Relaxed structures from a DFT study of P on As's site at the As core of the 30° Shockley partial in GaAs (F-43m)

They can include metastable forms and reference structures, such as a clean host or a free molecule. Learned potentials proposed many of the starting structures, and made any amorphous part.

The defect in the dipole's cell (As287Ga288P, charge -2), relaxed in r2SCAN:
576
Lattice="21.4436 -19.6645 0.9696 20.3312 19.6645 -0.8532 0 0 16.0337" pbc="T T T"
As 12.497 9.406 -0.363
Ga 28.739 10.273 -0.283
As 17.187 6.123 -0.187
As 24.157 6.133 -0.152
Ga 19.507 6.937 -0.152
Ga 26.463 6.96 -0.205
As 19.491 9.394 -0.164
As 26.44 9.414 -0.207
Ga 14.829 10.215 -0.235
Ga 21.809 10.214 -0.156
As 14.857 12.676 -0.206
Ga 17.236 3.665 -0.12
Ga 24.217 3.679 -0.1
As 21.82 12.669 -0.12
Ga 17.189 13.487 -0.131
Ga 24.136 13.495 -0.146
As 24.178 15.947 -0.071
As 17.253 15.943 -0.044
Ga 19.587 16.775 -0.015
As 12.759 -0.442 0.128
Ga 15.055 0.389 0.06
Ga 26.859 -2.857 0.234
Ga 12.863 -2.892 0.285
As 31.643 -3.585 0.393
Ga 10.681 -6.053 0.478
Ga 31.624 -6.068 0.493
P 10.64 -3.675 0.481
As 8.401 -6.952 0.603
Ga 6.166 -2.894 0.724
Ga 33.999 -2.807 0.862
As 6.338 -0.434 0.86
Ga 4.055 0.414 0.949
As 41.206 -0.426 1.109
Ga 38.925 0.413 1.167
As 4.246 2.874 1.204
As 34.159 -0.364 1.281
Ga 6.605 3.675 1.276
As 6.646 6.14 1.369
Ga 34.488 3.751 1.506
As 34.528 6.192 1.535
Ga 8.99 6.925 1.55
Ga 11.329 10.253 1.615
As 11.386 2.789 1.678
As 32.188 2.999 1.674
As 13.678 6.112 1.72
Ga 29.909 7.013 1.671
As 29.892 9.451 1.694
Ga 13.707 3.643 1.796
Ga 27.678 3.687 1.848
As 27.623 6.144 1.79
Ga 16.004 6.934 1.802
As 15.999 9.396 1.783
As 22.966 9.394 1.844
Ga 18.324 10.211 1.837
Ga 25.276 10.216 1.808
As 25.274 12.665 1.845
As 18.426 2.854 1.903
As 25.381 2.86 1.908
Ga 20.736 3.669 1.915
As 20.679 6.123 1.859
Ga 22.991 6.941 1.852
As 18.344 12.669 1.875
Ga 20.668 13.491 1.894
As 23.219 -0.419 2.043
As 30.041 -0.406 1.952
Ga 18.555 0.402 2.04
Ga 25.517 0.406 2.006
As 20.723 15.947 1.978
Ga 23.048 16.783 1.958
As 16.261 -0.418 2.07
Ga 11.533 0.346 2.113
As 18.73 -16.788 2.211
Ga 21.047 -15.961 2.179
As 21.041 -3.686 2.185
Ga 16.371 -2.868 2.195
Ga 23.352 -2.871 2.188
As 21.11 -13.504 2.253
Ga 16.5 -12.666 2.311
Ga 23.433 -12.687 2.264
As 16.504 -10.217 2.332
As 23.453 -10.229 2.29
Ga 18.813 -9.404 2.29
Ga 25.779 -9.419 2.333
As 18.79 -6.953 2.269
As 25.77 -6.96 2.305
Ga 14.145 -6.138 2.339
Ga 21.1 -6.139 2.255
As 14.075 -3.693 2.276
As 28.051 -3.679 2.282
Ga 30.371 -2.82 2.319
Ga 11.866 -9.393 2.437
As 11.84 -6.945 2.447
Ga 28.094 -6.136 2.376
Ga 32.166 0.659 2.375
As 30.452 -10.259 2.481
As 32.794 -6.933 2.534
Ga 9.57 -2.883 2.507
Ga 7.247 -6.171 2.634
As 7.279 -3.739 2.698
Ga 35.136 -6.15 2.757
As 35.19 -3.691 2.844
Ga 37.548 -2.891 2.939
As 2.873 -0.416 2.946
Ga 7.492 0.384 2.897
Ga 0.58 0.415 3.016
As 9.632 -0.585 3.248
As 37.782 -0.437 3.151
Ga 35.502 0.366 3.248
As 7.758 2.834 3.291
As 35.616 2.855 3.459
Ga 10.136 3.575 3.602
As 10.156 6.068 3.591
Ga 33.375 7.01 3.55
As 12.493 9.402 3.647
Ga 31.083 3.855 3.688
As 31.049 6.27 3.678
Ga 12.484 6.922 3.696
Ga 28.736 10.232 3.725
As 14.928 2.833 3.836
As 28.84 2.866 3.839
As 17.188 6.123 3.822
Ga 26.463 6.952 3.801
As 19.49 9.393 3.843
As 26.433 9.4 3.801
Ga 14.824 10.217 3.774
As 14.848 12.682 3.805
As 21.913 2.852 3.929
Ga 17.239 3.667 3.887
Ga 24.214 3.672 3.906
As 24.158 6.125 3.853
Ga 19.508 6.938 3.856
Ga 21.808 10.213 3.852
As 21.818 12.668 3.889
Ga 17.182 13.489 3.882
Ga 24.133 13.494 3.864
As 24.181 15.947 3.939
As 19.755 -0.418 4.045
Ga 22.049 0.4 4.032
Ga 28.912 0.385 3.976
As 17.239 15.945 3.975
Ga 19.572 16.777 3.995
As 12.836 -0.438 4.143
As 26.628 -0.42 4.052
Ga 15.115 0.381 4.085
As 22.192 -16.786 4.174
Ga 17.579 -15.964 4.232
Ga 24.527 -15.965 4.184
As 17.561 -3.688 4.198
As 24.531 -3.693 4.216
Ga 19.863 -2.869 4.173
As 17.642 -13.505 4.298
As 24.591 -13.504 4.268
Ga 19.954 -12.686 4.265
Ga 26.927 -12.694 4.334
As 19.969 -10.229 4.29
Ga 15.346 -9.404 4.344
Ga 22.286 -9.413 4.29
As 15.322 -6.959 4.327
As 22.268 -6.958 4.268
Ga 17.624 -6.138 4.271
Ga 24.588 -6.147 4.294
Ga 12.94 -2.886 4.305
Ga 26.847 -2.865 4.25
As 13.04 -10.217 4.416
As 26.953 -10.228 4.353
As 29.298 -6.934 4.408
As 31.657 -3.583 4.399
Ga 29.287 -9.411 4.459
Ga 10.716 -6.197 4.511
Ga 31.628 -6.067 4.499
As 10.676 -3.773 4.51
As 8.401 -6.996 4.613
Ga 6.166 -2.877 4.734
Ga 34.038 -2.844 4.854
As 6.276 -0.413 4.888
Ga 32.249 0.654 4.858
Ga 4.006 0.416 4.987
As 41.168 -0.421 5.119
Ga 38.877 0.413 5.198
As 4.231 2.876 5.22
As 34.369 -0.429 5.276
Ga 6.59 3.677 5.284
As 6.641 6.14 5.382
Ga 34.508 3.757 5.479
As 34.533 6.197 5.532
As 32.225 2.979 5.637
Ga 8.986 6.922 5.558
Ga 11.327 10.252 5.623
As 11.374 2.76 5.687
As 13.673 6.098 5.727
Ga 29.903 7.009 5.712
As 29.893 9.441 5.718
Ga 13.707 3.625 5.8
Ga 27.668 3.686 5.827
As 27.617 6.14 5.799
Ga 16 6.927 5.809
As 15.995 9.389 5.788
Ga 18.322 10.205 5.844
Ga 25.272 10.205 5.817
As 30.238 -0.349 5.947
As 18.439 2.854 5.908
As 25.374 2.856 5.916
Ga 20.745 3.671 5.923
As 20.682 6.124 5.866
Ga 22.993 6.938 5.857
As 22.962 9.389 5.852
As 18.341 12.662 5.88
As 25.265 12.651 5.854
Ga 20.663 13.486 5.901
Ga 18.613 0.404 6.045
Ga 25.481 0.403 6.041
As 20.714 15.94 5.981
Ga 23.034 16.778 5.962
As 16.34 -0.428 6.068
As 23.194 -0.423 6.064
As 18.717 -16.787 6.223
Ga 21.037 -15.96 6.19
As 21.037 -3.688 6.193
Ga 16.416 -2.879 6.208
Ga 23.347 -2.874 6.198
Ga 11.614 0.327 6.156
As 21.105 -13.502 6.263
Ga 16.505 -12.665 6.315
Ga 23.429 -12.684 6.273
As 16.505 -10.218 6.339
As 23.452 -10.225 6.299
Ga 18.813 -9.404 6.297
Ga 25.78 -9.412 6.346
As 18.789 -6.954 6.278
As 25.776 -6.951 6.315
Ga 14.171 -6.166 6.346
Ga 21.099 -6.14 6.264
As 14.131 -3.72 6.282
As 28.073 -3.659 6.288
Ga 30.398 -2.782 6.317
Ga 28.104 -6.122 6.383
As 30.449 -10.262 6.49
Ga 11.89 -9.467 6.452
As 11.891 -7.044 6.46
As 32.789 -6.934 6.545
Ga 7.239 -6.2 6.635
Ga 9.552 -3.025 6.588
As 7.237 -3.765 6.716
Ga 35.129 -6.148 6.775
As 35.173 -3.688 6.878
Ga 37.525 -2.877 6.958
As 2.819 -0.421 6.956
Ga 0.549 0.419 7.016
Ga 7.342 0.401 6.961
As 9.526 -0.635 7.222
As 37.699 -0.415 7.195
Ga 35.406 0.45 7.331
As 7.756 2.831 7.301
As 35.594 2.909 7.481
Ga 10.153 3.571 7.62
As 10.155 6.063 7.599
Ga 33.38 6.975 7.568
Ga 31.082 3.73 7.676
As 31.07 6.179 7.679
Ga 12.485 6.92 7.701
As 12.492 9.399 7.653
Ga 28.729 10.234 7.733
As 14.944 2.84 7.84
As 28.81 2.885 7.839
As 17.193 6.127 7.828
Ga 26.458 6.943 7.812
As 26.431 9.392 7.81
Ga 14.825 10.21 7.781
As 14.852 12.672 7.81
Ga 28.994 0.441 7.912
As 21.916 2.852 7.94
Ga 17.253 3.672 7.89
Ga 24.217 3.674 7.916
As 24.153 6.125 7.864
Ga 19.512 6.939 7.863
As 19.489 9.394 7.853
Ga 21.806 10.21 7.861
As 21.811 12.664 7.898
Ga 17.184 13.485 7.886
Ga 24.124 13.485 7.872
As 24.15 15.936 7.949
As 26.694 -0.409 8.032
As 17.244 15.94 7.972
Ga 19.575 16.774 8.002
As 12.952 -0.464 8.103
As 19.756 -0.419 8.075
Ga 15.199 0.395 8.054
Ga 22.044 0.4 8.058
As 22.184 -16.784 8.183
Ga 17.577 -15.956 8.247
Ga 24.518 -15.957 8.197
As 17.577 -3.694 8.221
As 24.536 -3.685 8.224
Ga 19.874 -2.871 8.19
As 17.637 -13.498 8.31
As 24.586 -13.499 8.278
Ga 19.95 -12.681 8.276
Ga 26.925 -12.7 8.35
As 19.967 -10.224 8.301
Ga 22.285 -9.409 8.3
As 15.329 -6.971 8.346
As 22.269 -6.953 8.277
Ga 17.63 -6.145 8.286
Ga 24.59 -6.141 8.302
Ga 12.987 -2.92 8.292
Ga 26.855 -2.858 8.251
As 13.046 -10.253 8.446
As 26.952 -10.233 8.365
Ga 15.346 -9.419 8.358
As 29.294 -6.936 8.417
As 31.642 -3.583 8.41
Ga 29.285 -9.413 8.468
Ga 10.74 -6.301 8.485
Ga 31.623 -6.067 8.51
As 10.756 -3.898 8.49
As 8.398 -7 8.618
Ga 6.123 -2.892 8.747
Ga 33.999 -2.805 8.878
As 6.158 -0.427 8.921
Ga 3.915 0.429 8.998
As 41.178 -0.426 9.123
Ga 38.905 0.414 9.181
As 4.223 2.878 9.231
As 34.163 -0.362 9.298
Ga 6.598 3.655 9.308
As 6.642 6.124 9.396
Ga 34.488 3.752 9.53
As 34.526 6.193 9.566
Ga 8.987 6.916 9.569
Ga 11.327 10.249 9.63
As 11.427 2.789 9.692
As 32.188 2.999 9.694
As 13.688 6.121 9.732
Ga 29.908 7 9.689
As 29.895 9.435 9.712
As 9.579 -0.64 9.797
Ga 13.739 3.658 9.805
As 27.621 6.136 9.808
Ga 16.012 6.94 9.817
As 16 9.399 9.799
Ga 25.276 10.211 9.823
As 18.437 2.856 9.919
As 25.38 2.857 9.927
Ga 20.744 3.672 9.931
Ga 27.676 3.682 9.867
As 20.682 6.125 9.875
Ga 22.993 6.941 9.869
As 22.965 9.393 9.86
Ga 18.325 10.212 9.855
As 18.339 12.668 9.892
As 25.273 12.659 9.857
Ga 20.661 13.488 9.912
As 30.041 -0.405 9.97
Ga 25.516 0.404 10.028
As 20.709 15.942 9.996
Ga 23.027 16.776 9.98
As 16.319 -0.423 10.092
As 23.218 -0.419 10.07
Ga 11.777 0.363 10.064
Ga 18.597 0.406 10.066
As 18.721 -16.787 10.229
Ga 21.036 -15.957 10.199
As 21.041 -3.685 10.211
Ga 16.417 -2.875 10.22
Ga 23.352 -2.871 10.21
As 21.104 -13.501 10.271
Ga 16.499 -12.667 10.333
Ga 23.426 -12.683 10.284
As 23.449 -10.226 10.308
Ga 18.812 -9.405 10.311
As 18.79 -6.953 10.296
As 25.767 -6.958 10.324
Ga 21.101 -6.138 10.276
As 14.134 -3.716 10.301
As 28.049 -3.678 10.299
Ga 30.37 -2.819 10.336
As 16.503 -10.218 10.358
Ga 25.777 -9.417 10.355
Ga 14.169 -6.164 10.356
Ga 28.092 -6.135 10.394
Ga 32.169 0.658 10.394
As 30.449 -10.266 10.497
Ga 11.89 -9.463 10.472
As 11.888 -7.038 10.486
Ga 9.585 -3.02 10.453
As 32.792 -6.936 10.55
Ga 7.248 -6.182 10.643
As 7.261 -3.744 10.707
Ga 35.134 -6.151 10.773
As 35.188 -3.692 10.861
Ga 7.504 0.353 10.871
Ga 37.545 -2.891 10.958
As 2.785 -0.424 10.982
Ga 0.518 0.42 11.045
As 37.781 -0.438 11.175
Ga 35.502 0.365 11.27
As 7.811 2.796 11.301
As 35.614 2.854 11.482
Ga 10.185 3.568 11.633
As 10.166 6.062 11.604
Ga 33.376 7.012 11.591
Ga 31.083 3.856 11.709
As 31.05 6.271 11.701
Ga 12.491 6.926 11.71
As 12.495 9.404 11.662
Ga 28.738 10.236 11.736
As 17.193 6.128 11.838
Ga 26.463 6.954 11.818
As 26.434 9.403 11.816
Ga 14.826 10.219 11.791
As 14.848 12.683 11.822
As 14.937 2.849 11.852
As 21.912 2.854 11.949
As 28.841 2.867 11.859
Ga 17.25 3.672 11.902
Ga 24.214 3.673 11.925
As 24.158 6.127 11.871
Ga 19.512 6.941 11.872
As 19.493 9.396 11.86
Ga 21.81 10.214 11.869
As 21.819 12.669 11.903
Ga 17.182 13.489 11.9
Ga 24.134 13.495 11.876
As 24.185 15.946 11.95
Ga 28.913 0.386 11.996
As 17.238 15.945 11.994
Ga 19.57 16.776 12.018
As 12.85 -0.437 12.133
As 19.748 -0.415 12.089
As 26.629 -0.419 12.073
Ga 15.121 0.398 12.059
Ga 22.045 0.402 12.063
As 22.18 -16.784 12.193
Ga 24.518 -15.957 12.21
As 17.562 -3.684 12.243
As 24.531 -3.691 12.237
Ga 19.865 -2.867 12.204
Ga 17.576 -15.964 12.253
As 17.64 -13.505 12.32
As 24.585 -13.5 12.288
Ga 19.952 -12.685 12.286
As 19.968 -10.228 12.311
Ga 22.284 -9.412 12.31
As 22.268 -6.957 12.289
Ga 17.624 -6.135 12.299
Ga 24.587 -6.145 12.313
Ga 12.952 -2.893 12.286
Ga 26.847 -2.865 12.269
Ga 26.926 -12.703 12.359
As 26.953 -10.234 12.371
Ga 15.345 -9.4 12.373
As 15.321 -6.954 12.364
As 29.298 -6.936 12.423
As 31.657 -3.584 12.415
As 13.04 -10.214 12.478
Ga 29.287 -9.413 12.475
Ga 10.718 -6.192 12.475
Ga 31.628 -6.069 12.516
As 10.69 -3.765 12.491
As 8.403 -6.99 12.622
Ga 6.167 -2.868 12.754
Ga 34.037 -2.846 12.872
As 6.275 -0.41 12.884
Ga 32.251 0.654 12.878
Ga 4.002 0.412 12.958
As 41.159 -0.423 13.162
Ga 38.871 0.411 13.229
As 4.241 2.868 13.227
As 34.37 -0.432 13.297
Ga 6.617 3.634 13.304
As 6.652 6.112 13.393
Ga 34.509 3.756 13.504
As 34.535 6.196 13.564
Ga 8.991 6.917 13.571
Ga 11.328 10.251 13.639
As 11.413 2.788 13.712
As 32.226 2.979 13.656
As 13.685 6.12 13.743
Ga 29.904 7.024 13.731
As 29.89 9.46 13.737
As 9.449 -0.608 13.765
Ga 13.72 3.655 13.818
Ga 27.669 3.693 13.845
As 27.619 6.149 13.818
Ga 16.01 6.939 13.826
As 16.002 9.398 13.806
Ga 25.276 10.215 13.832
As 18.428 2.856 13.93
As 25.375 2.86 13.935
Ga 20.739 3.669 13.943
As 20.68 6.124 13.884
Ga 22.992 6.941 13.875
As 22.966 9.393 13.869
Ga 18.327 10.211 13.862
As 18.348 12.667 13.898
As 25.272 12.662 13.865
Ga 20.67 13.49 13.918
As 30.24 -0.349 13.965
As 20.728 15.944 13.998
Ga 23.051 16.78 13.977
As 16.259 -0.414 14.104
As 23.194 -0.421 14.088
Ga 11.606 0.341 14.11
Ga 18.558 0.404 14.073
Ga 25.482 0.406 14.061
As 18.716 -16.788 14.242
Ga 21.036 -15.96 14.21
As 21.037 -3.687 14.219
Ga 16.377 -2.865 14.236
Ga 23.347 -2.872 14.219
As 21.105 -13.503 14.282
Ga 16.505 -12.662 14.338
Ga 23.429 -12.684 14.294
As 23.454 -10.225 14.317
Ga 18.813 -9.403 14.319
As 18.788 -6.952 14.303
As 25.777 -6.951 14.331
Ga 21.098 -6.139 14.285
As 14.08 -3.686 14.32
As 28.075 -3.659 14.304
Ga 30.4 -2.783 14.335
As 16.505 -10.214 14.365
Ga 25.781 -9.412 14.361
Ga 14.146 -6.133 14.366
Ga 28.105 -6.123 14.4
As 30.451 -10.265 14.504
Ga 11.867 -9.389 14.491
As 11.842 -6.941 14.505
Ga 9.568 -2.885 14.541
As 32.79 -6.935 14.561
Ga 7.244 -6.175 14.646
As 7.277 -3.745 14.72
Ga 35.13 -6.149 14.793
As 35.175 -3.689 14.896
Ga 7.577 0.365 14.923
Ga 37.527 -2.879 14.978
As 2.871 -0.42 14.971
Ga 0.589 0.415 15.04
As 37.7 -0.419 15.224
As 7.793 2.819 15.327
Ga 35.408 0.445 15.354
As 35.599 2.903 15.499
Ga 10.162 3.591 15.633
As 10.163 6.079 15.613
Ga 33.372 7.001 15.585
Ga 31.083 3.736 15.693
As 31.069 6.188 15.696
Ga 12.49 6.928 15.72
Ga 28.997 0.444 15.928
As 14.919 2.842 15.863
As 28.812 2.889 15.856
As 26.698 -0.408 16.047
As 21.913 2.855 15.958
As 19.731 -0.417 16.089
Ga 22.027 0.402 16.073
As 22.197 -16.786 16.196
Ga 24.533 -15.964 16.208
As 17.555 -3.686 16.239
As 24.54 -3.685 16.24
Ga 19.857 -2.868 16.208
Ga 17.58 -15.958 16.266
As 17.641 -13.501 16.328
As 24.593 -13.505 16.293
Ga 19.954 -12.683 16.294
As 19.971 -10.227 16.318
Ga 22.288 -9.41 16.317
As 22.273 -6.955 16.294
Ga 17.616 -6.137 16.303
Ga 24.593 -6.141 16.318
Ga 26.932 -12.703 16.354
As 26.955 -10.235 16.374
Ga 15.339 -9.4 16.375
As 15.31 -6.952 16.363
As 29.296 -6.937 16.433
As 13.033 -10.217 16.464
Ga 29.287 -9.414 16.481
